Formula & Space group & Case & Functional & Result \\
\hline
Co1 Cu1 Ga1 Ti1 & F-43m & at 4 GPa & PET-OMat-S (machine-learned potential) & lowest zone-center optical phonon frequency (negative if imaginary) 134.3 1/cm \\
Mg1 Se3 Si1 & R-3 & - & r2SCAN & highest Gamma-point phonon wavenumber of the calculated cell 393.0 1/cm \\
As1 Cd1 K1 & P4/nmm & - & PET-MAD-S 1.6 (machine-learned potential) & average lattice thermal conductivity at 300 K 1.565 W/m·K; κ$_L$ (⊥ c, 300 K) 1.891 W/m·K; κ$_L$ along the c axis at 300 K 0.913 W/m·K; isotopically pure lattice thermal conductivity κ$_{pure}$ at 300 K, averaged over x, y and z 1.572 W/m·K \\
Ba1 S3 Sr2 & Immm & - & r2SCAN & effective mass of electrons 0.51 m_e \\
O4 Pb3 & Pbam & +1.5% biaxial strain in the (100) plane, other dimensions held & LDA & strain-induced change in total energy 3.462 meV per atom; mean biaxial stress (tension positive) 2.512 GPa \\
Na1 Rh1 Se2 & R-3m & - & evGW0@r2SCAN & computed smallest valence-to-conduction band gap at the same k-point 1.487 eV \\
Mo2 N4 Ru1 Ti1 & P-3m1 & - & PBEsol & volume 10 Å^3/atom \\
MoBr6 & R-3 & at 2 GPa & LDA & volume 24 Å^3/atom \\